At the DFT-r2SCAN level, Ni$_2$SnZn (Fm-3m, cubic) shows a shear modulus of 41.1 GPa, a Young's modulus of 113 GPa, a Poisson ratio of 0.38, a density of 9.33 g/cm³, a hydrostatic bulk modulus of 156 GPa and a universal anisotropy index of 3.7.
According to DFT-r2SCAN, Ag$_2$AlF$_6$ (P2$_1$/c, monoclinic) has an energy of formation of -2.39 eV per atom.